{"compound": "beta-Cu₂HgI₄", "method": "DFT-LDA", "remark": "without LO-TO splitting", "maximum zone-center phonon frequency (no LO-TO splitting) [cm^-1]": 162}
{"compound": "cubic AlMgPdZr", "space_group": "F-43m, #216", "method": "GGA-PBEsol", "remark": "without LO-TO splitting", "maximum zone-center phonon frequency (no LO-TO splitting) [cm^-1]": 303}
{"compound": "monoclinic Ag₂S₃SeSnZn", "space_group": "Cm, #8", "method": "r2SCAN meta-GGA", "lowest optical phonon frequency at Γ (imaginary shown as negative) [cm^-1]": 39.92}
{"compound": "tetragonal Ag₅ScSi", "space_group": "P4/mmm, #123", "method": "PET-MAD-S 1.6 (machine-learned potential)", "remark": "doubtful: it relaxed to a cell whose proportions differ from the given one's by over 8%", "Hill shear modulus [GPa]": 16.75, "E_VRH [GPa]": 46.98, "C11 [GPa]": 99.84, "C12 [GPa]": 79.81, "C13 [GPa]": 67.23, "C33 [GPa]": 96.88}
{"compound": "tetragonal Si₄TiW₅", "space_group": "P4/mmm, #123", "method": "HSE06 hybrid DFT", "theoretical energy gap [eV]": 0.00}
{"compound": "monoclinic Br₂Sn", "space_group": "C2/m, #12", "method": "r2SCAN+rVV10", "remark": "without LO-TO splitting", "maximum zone-center phonon frequency (no LO-TO splitting) [cm^-1]": 166}
{"compound": "tetragonal CoNi₂", "space_group": "I4/mmm, #139", "system": "+0.5% biaxial strain in the (001) plane", "method": "EAM (force field)", "elastic strain energy [meV per atom]": 0.380, "average in-plane stress (tensile positive) [GPa]": 1.047}
{"compound": "BaSe2S", "space_group": "Cc", "method": "GGA-PBEsol", "ε(0)": 19.7}
{"compound": "orthorhombic Ti₃W", "space_group": "Cmmm, #65", "method": "PET-MAD-S 1.6 (machine-learned potential)", "lowest optical phonon frequency at Γ (imaginary shown as negative) [cm^-1]": -97.33}
{"compound": "PbMn2O6", "space_group": "P-31m", "method": "SevenNet-l3i5 (machine-learned potential)", "remark": "not the ground state", "lowest optical phonon frequency at Γ (imaginary shown as negative) [cm^-1]": 127.7}
{"compound": "tetragonal Mg₂NbPd₃", "space_group": "P4/mmm, #123", "system": "+2% biaxial strain in the (100) plane, other dimensions held", "method": "r2SCAN+rVV10", "density of electronic states g(E) within roughly 0.2 eV on either side of the Fermi level [states/eV per atom]": 0.417}
{"compound": "tetragonal MoNV", "space_group": "P4/nmm, #129", "method": "r2SCAN+SOC", "theoretical energy gap [eV]": 0.00}
{"compound": "Ga2Al3O8", "space_group": "C2/m", "system": "-2% biaxial strain in the (010) plane", "method": "GGA-PBEsol", "lowest optical phonon frequency at Γ (imaginary shown as negative) [cm^-1]": 154.1}
{"compound": "cubic MoPtZr₂", "space_group": "Fm-3m, #225", "method": "SevenNet-l3i5 (machine-learned potential)", "Hill shear modulus [GPa]": 33.75, "E_VRH [GPa]": 95.46, "C11 [GPa]": 226.8, "C12 [GPa]": 165.1, "C44 [GPa]": 35.84, "Poisson's ratio (Voigt–Reuss–Hill average)": 0.414}
{"compound": "Nb3Cu", "space_group": "Pm-3n", "method": "GGA-PBEsol", "incompressibility [GPa]": 184}
{"compound": "rhombohedral CHgN₂", "space_group": "R-3m, #166", "method": "DFT-LDA", "incompressibility [GPa]": 102}
{"compound": "cubic FeInMn₂", "space_group": "F-43m, #216", "method": "HSE06 hybrid DFT", "remark": "not the ground state", "lowest optical phonon frequency at Γ (imaginary shown as negative) [cm^-1]": 129.1}
{"compound": "rhombohedral Al₂Ga₃P₂Sb₃", "space_group": "R3m, #160", "system": "on the lattice of Ga3Al2As2Sb3", "method": "SevenNet-0 (machine-learned potential)", "remark": "without LO-TO splitting", "maximum zone-center phonon frequency (no LO-TO splitting) [cm^-1]": 386}
{"compound": "BaSrIn2N2", "space_group": "Imma", "method": "AM05", "theoretical energy gap [eV]": 0.00}
{"compound": "cubic AuCuY₂", "space_group": "Fm-3m, #225", "method": "GGA-PBEsol", "formation energy [eV per atom]": -0.54}
{"compound": "tetragonal InN₅Sc₂Y₂", "space_group": "I4mm, #107", "method": "MS1", "harmonic mean of the directional hole effective masses [m_e]": 0.404}
{"compound": "Ga3AlP2Bi2", "space_group": "R3m", "method": "r2SCAN meta-GGA", "formation energy [eV per atom]": -0.14}
{"compound": "tetragonal BaK₂O₇Ta₂", "space_group": "I4/mmm, #139", "system": "at 8 GPa", "method": "HSE06 hybrid DFT", "theoretical energy gap [eV]": 3.65}
{"compound": "TiPdAl", "space_group": "P-62m", "method": "MACE-MPA-0 (machine-learned potential)", "remark": "without LO-TO splitting", "maximum zone-center phonon frequency (no LO-TO splitting) [cm^-1]": 309}